DFT results

[r2SCAN] Co1 F6 Ga1 Rb1 (#74): net magnetic moment = 0.00 μB per atom
[PBE] Co3 Fe1 Mn1 Pt3 (#47): net magnetic moment = 1.27 μB per atom
[r2SCAN] C3 Cr1 Mo1 Ta1 (#156), +1% (0001) biaxial strain: net magnetic moment = 0.34 μB per atom
[LDA] CoNi2Pd (P3m1), on the lattice of CoNi2Cu: net magnetic moment = 0.81 μB per atom
[PBE+U] Cu2 Fe1 Mo2 O8 (#2): net magnetic moment = 0.00 μB per atom
[rev-vdW-DF2] Se4 V1 Zr1 (#187): net magnetic moment = 0.15 μB per atom
[PBE] Ba2 Cr1 Mn1 O6 (#123) (remark: not the ground state): net magnetic moment = 0.50 μB per atom
[PBEsol] body-centered cubic cobalt: net magnetic moment = 1.69 μB per atom [measured: saturation moment per atom 1.41 μB (bcc)]